Relaxed structures from a DFT study of Al(CH2CHCH2)I2 adsorbed on Al-terminated NiAl(100)

They can include metastable forms and reference structures, such as a clean host or a free molecule. Learned potentials proposed many of the starting structures, and made any amorphous part.

A slab (Al49C3H5I2Ni36), relaxed in rev-vdW-DF2 with the first 48 atoms held:
95
Lattice="10.3862 0 0 -3.9947 9.5872 0 0 0 25" pbc="T T F"
Al 1.997 0.4 6
Al 5.992 1.198 6
Al -0.399 1.997 6
Al 3.595 2.796 6
Al 7.59 3.595 6
Al 1.198 4.394 6
Al 5.193 5.193 6
Al -1.198 5.992 6
Al 2.796 6.791 6
Al 6.791 7.59 6
Al 0.399 8.389 6
Al 4.394 9.188 6
Ni 0 0 7.44
Ni 3.995 0.799 7.44
Ni 7.989 1.598 7.44
Ni 1.598 2.397 7.44
Ni 5.593 3.196 7.44
Ni -0.799 3.995 7.44
Ni 3.196 4.794 7.44
Ni 7.19 5.593 7.44
Ni 0.799 6.392 7.44
Ni 4.794 7.19 7.44
Ni -1.598 7.989 7.44
Ni 2.397 8.788 7.44
Al 1.997 0.4 8.881
Al 5.992 1.198 8.881
Al -0.399 1.997 8.881
Al 3.595 2.796 8.881
Al 7.59 3.595 8.881
Al 1.198 4.394 8.881
Al 5.193 5.193 8.881
Al -1.198 5.992 8.881
Al 2.796 6.791 8.881
Al 6.791 7.59 8.881
Al 0.399 8.389 8.881
Al 4.394 9.188 8.881
Ni 0 0 10.321
Ni 3.995 0.799 10.321
Ni 7.989 1.598 10.321
Ni 1.598 2.397 10.321
Ni 5.593 3.196 10.321
Ni -0.799 3.995 10.321
Ni 3.196 4.794 10.321
Ni 7.19 5.593 10.321
Ni 0.799 6.392 10.321
Ni 4.794 7.19 10.321
Ni -1.598 7.989 10.321
Ni 2.397 8.788 10.321
Al 3.579 2.796 11.741
Al 6.814 7.603 11.744
Al 1.996 0.402 11.77
Al 6.01 1.195 11.765
Al -0.44 1.99 11.758
Al 7.583 3.595 11.778
Al 1.184 4.425 11.768
Al 5.207 5.169 11.753
Al -1.174 5.978 11.769
Al 2.806 6.812 11.77
Al 0.404 8.38 11.76
Al 4.377 9.184 11.772
Ni 4.042 0.774 13.173
Ni 1.485 2.429 13.21
Ni 5.56 3.12 13.248
Ni 3.202 4.818 13.182
Ni 7.209 5.637 13.22
Ni 4.888 7.143 13.209
Ni -1.544 7.972 13.236
Ni 10.364 0.005 13.254
Ni 7.94 1.607 13.336
Ni -0.811 3.941 13.269
Ni 0.849 6.49 13.32
Ni 2.318 8.822 13.268
Al 2.024 0.443 14.54
Al 3.511 2.781 14.502
Al 4.362 9.132 14.543
Al 7.552 3.658 14.604
Al 1.22 4.441 14.572
Al 5.195 5.132 14.572
Al -1.168 5.96 14.574
Al 2.889 6.816 14.591
Al 6.838 7.618 14.606
Al -0.431 1.965 14.685
Al 5.982 1.214 14.774
Al 0.346 8.442 14.832
C 5.414 0.84 16.668
C 0.754 9.037 16.786
H 4.663 1.62 16.913
Al 2.014 0.012 17.011
H 1.546 8.297 17.026
I 6.654 7.457 17.329
H 6.218 0.967 17.417
I -0.056 1.997 17.434
C -0.308 9.004 17.909
H -0.503 7.974 18.256
H 4.016 0.005 18.783

A slab (Al49C3H5I2Ni36), relaxed in rev-vdW-DF2 with the first 48 atoms held:
95
Lattice="10.3862 0 0 -3.9947 9.5872 0 0 0 25" pbc="T T F"
Al 1.997 0.4 6
Al 5.992 1.198 6
Al -0.399 1.997 6
Al 3.595 2.796 6
Al 7.59 3.595 6
Al 1.198 4.394 6
Al 5.193 5.193 6
Al -1.198 5.992 6
Al 2.796 6.791 6
Al 6.791 7.59 6
Al 0.399 8.389 6
Al 4.394 9.188 6
Ni 0 0 7.44
Ni 3.995 0.799 7.44
Ni 7.989 1.598 7.44
Ni 1.598 2.397 7.44
Ni 5.593 3.196 7.44
Ni -0.799 3.995 7.44
Ni 3.196 4.794 7.44
Ni 7.19 5.593 7.44
Ni 0.799 6.392 7.44
Ni 4.794 7.19 7.44
Ni -1.598 7.989 7.44
Ni 2.397 8.788 7.44
Al 1.997 0.4 8.881
Al 5.992 1.198 8.881
Al -0.399 1.997 8.881
Al 3.595 2.796 8.881
Al 7.59 3.595 8.881
Al 1.198 4.394 8.881
Al 5.193 5.193 8.881
Al -1.198 5.992 8.881
Al 2.796 6.791 8.881
Al 6.791 7.59 8.881
Al 0.399 8.389 8.881
Al 4.394 9.188 8.881
Ni 0 0 10.321
Ni 3.995 0.799 10.321
Ni 7.989 1.598 10.321
Ni 1.598 2.397 10.321
Ni 5.593 3.196 10.321
Ni -0.799 3.995 10.321
Ni 3.196 4.794 10.321
Ni 7.19 5.593 10.321
Ni 0.799 6.392 10.321
Ni 4.794 7.19 10.321
Ni -1.598 7.989 10.321
Ni 2.397 8.788 10.321
Al 2.803 6.757 11.748
Al 4.426 9.198 11.739
Al 2.013 0.4 11.758
Al 5.973 1.195 11.754
Al -0.395 2.007 11.768
Al 3.609 2.796 11.779
Al 7.555 3.601 11.759
Al 1.187 4.389 11.756
Al 5.178 5.178 11.776
Al -1.217 6.027 11.764
Al 6.816 7.581 11.771
Al 0.4 8.395 11.77
Ni 2.479 8.746 13.141
Ni 0.079 0 13.212
Ni 7.957 1.618 13.201
Ni 1.652 2.377 13.214
Ni -0.883 4.053 13.224
Ni 0.807 6.38 13.223
Ni 4.813 7.203 13.167
Ni 3.941 0.817 13.271
Ni 5.553 3.168 13.324
Ni 3.15 4.723 13.31
Ni 7.141 5.558 13.287
Ni -1.585 8.095 13.317
Al 6.003 1.104 14.537
Al -0.419 2.003 14.521
Al 1.122 4.364 14.581
Al 5.142 5.227 14.607
Al -1.221 6.06 14.551
Al 2.824 6.796 14.562
Al 6.764 7.585 14.604
Al 0.483 8.393 14.578
Al 4.447 9.208 14.563
Al 7.561 3.562 14.662
Al 1.949 0.436 14.83
Al 3.6 2.781 14.807
C 3.307 2.157 16.714
C 2.354 0.926 16.791
Al -0.102 2.319 16.98
H 2.951 0.043 17.104
H 4.295 1.911 17.143
H 2.92 2.987 17.328
I 0.743 4.95 17.284
I 7.579 3.121 17.425
C 1.212 1.096 17.827
H 0.697 0.132 17.994
H 1.607 1.435 18.801

A slab (Al49C3H5I2Ni36), relaxed in rev-vdW-DF2 with the first 48 atoms held:
95
Lattice="10.3862 0 0 -3.9947 9.5872 0 0 0 25" pbc="T T F"
Al 1.997 0.4 6
Al 5.992 1.198 6
Al -0.399 1.997 6
Al 3.595 2.796 6
Al 7.59 3.595 6
Al 1.198 4.394 6
Al 5.193 5.193 6
Al -1.198 5.992 6
Al 2.796 6.791 6
Al 6.791 7.59 6
Al 0.399 8.389 6
Al 4.394 9.188 6
Ni 0 0 7.44
Ni 3.995 0.799 7.44
Ni 7.989 1.598 7.44
Ni 1.598 2.397 7.44
Ni 5.593 3.196 7.44
Ni -0.799 3.995 7.44
Ni 3.196 4.794 7.44
Ni 7.19 5.593 7.44
Ni 0.799 6.392 7.44
Ni 4.794 7.19 7.44
Ni -1.598 7.989 7.44
Ni 2.397 8.788 7.44
Al 1.997 0.4 8.881
Al 5.992 1.198 8.881
Al -0.399 1.997 8.881
Al 3.595 2.796 8.881
Al 7.59 3.595 8.881
Al 1.198 4.394 8.881
Al 5.193 5.193 8.881
Al -1.198 5.992 8.881
Al 2.796 6.791 8.881
Al 6.791 7.59 8.881
Al 0.399 8.389 8.881
Al 4.394 9.188 8.881
Ni 0 0 10.321
Ni 3.995 0.799 10.321
Ni 7.989 1.598 10.321
Ni 1.598 2.397 10.321
Ni 5.593 3.196 10.321
Ni -0.799 3.995 10.321
Ni 3.196 4.794 10.321
Ni 7.19 5.593 10.321
Ni 0.799 6.392 10.321
Ni 4.794 7.19 10.321
Ni -1.598 7.989 10.321
Ni 2.397 8.788 10.321
Al 4.387 9.209 11.731
Al 2.014 0.391 11.754
Al 5.994 1.224 11.767
Al -0.385 1.993 11.762
Al 3.627 2.819 11.779
Al 7.573 3.591 11.778
Al 1.204 4.399 11.765
Al 5.179 5.183 11.781
Al -1.203 5.985 11.763
Al 2.772 6.772 11.758
Al 6.793 7.566 11.754
Al 0.393 8.391 11.767
Ni 4.74 7.227 13.146
Ni 2.413 8.804 13.141
Ni 1.659 2.419 13.21
Ni -0.811 3.98 13.168
Ni -1.596 7.942 13.241
Ni 6.383 9.546 13.153
Ni 4.005 0.835 13.263
Ni 8.015 1.632 13.271
Ni 7.208 5.554 13.253
Ni 0.76 6.363 13.266
Ni 5.651 3.217 13.368
Ni 3.12 4.799 13.357
Al 1.971 0.351 14.544
Al 6.03 1.153 14.589
Al -0.352 1.901 14.59
Al 3.618 2.809 14.647
Al 5.175 5.278 14.572
Al 2.768 6.847 14.589
Al 6.738 7.586 14.577
Al 0.429 8.414 14.583
Al 4.391 9.182 14.576
Al 1.075 4.359 14.696
Al -1.223 6.029 14.69
Al 7.665 3.581 14.79
C 8.169 4.235 16.646
C -1.069 5.278 16.563
C 0.357 4.71 16.742
H 1.11 5.526 16.781
Al 0.548 2.52 16.886
H 7.263 4.745 17.023
I 3.282 2.592 17.341
H -1.22 6.069 17.32
H 8.369 3.425 17.372
H 0.481 4.343 17.8
I -0.229 1.636 19.15
